Calculated properties

C<sub>3</sub>H<sub>3</sub>BrN<sub>2</sub>O<sub>3</sub> (P2<sub>1</sub>/m, monoclinic), under biaxial strain of +1% in the (100) plane | HSEsol | theoretical energy gap 4.30 eV